DFT results

formula  symmetry  theory  density of states N(E) averaged over approximately EF ± 0.2 eV [states/eV per atom]
tetragonal AgCuTl2Cl6 (silver copper thallium chloride)  I4/mmm, tetragonal  r2SCAN meta-GGA  0.188